Computed values

MACE-MPA-0 (machine-learned potential) run on Co₂Mn₂Y (#139) (remark: not the ground state) finished: ΔH_f = -0.01 eV per atom
MACE-MPA-0+D3(BJ) (machine-learned potential) run on AgAlMg₂Se₄ (#121) finished: ΔH_f = -0.92 eV per atom
PET-OMat-S+D3(BJ) (machine-learned potential) run on C₂H₁₆Ga₉N (#4) finished: ΔH_f = 0.15 eV per atom
r²SCAN run on CuTePSe (R3m) finished: ΔH_f = 0.08 eV per atom